Simulation summary

With r2SCAN+rVV10, we obtain for a Bi2OS2(100) slab (P4/nmm, #129) (Bi2OS2-terminated, with Bi2OS2 beneath) an outer atoms move out from slab middle (O) of -0.19 Å and an outer atoms move out from slab middle (S) of -0.01 Å.